First-principles data

We ran r2SCAN+rVV10 on Al–Gd co-doped polar o-phase Hf₀.₅Zr₀.₅O₂ (Pca2_1) with Al on 6.25% and Gd on 6.25% of cation sites, compensated by vacancies on 3.12% of O sites (fully relaxed, one Hf₁₄Zr₁₄Al₂Gd₂O₆₂ SQS, uniform shift-across (SA) switching path through Pbcm, O passing through the cation planes) and found that its average anion displacement relative to the cations is 0.835 Å and its effective anion charge averaged over the switching path is -2.02 e.